First-principles data

Formula, Symmetry, System, Method, Result
Fe4Pt5, I4/mmm, "(110) surface, 5.7 Å film", GGA-PBEsol, DOS within ~0.2 eV of EF 1.009 states/eV per atom; spin polarization near the Fermi level -55.23 %; largest atomic spin magnetic moment 3.172 μ_B
MgYPt2, P4/mmm, -, BLYP, DOS within ~0.2 eV of EF 0.353 states/eV per atom
HfCo₆Zn₅, -, "film with its surfaces parallel to the (010) planes, around 12 Å thick, {110} surface in the parent cubic setting, substitutional Hg on the outermost Zn sites", WC, DOS within ~0.2 eV of EF 0.977 states/eV per atom; spin polarization near the Fermi level -50.59 %; largest atomic spin magnetic moment 1.190 μ_B
Ag₄Cu, P4/nmm, -, GGA-PBEsol, DOS within ~0.2 eV of EF 0.287 states/eV per atom